Task: estimate the PET-OMat-S (machine-learned potential) result for rhombohedral Sn2CuAgNi4 in No. 166 (remark: without LO-TO splitting).
Answer: highest Γ-point phonon frequency 216 cm^-1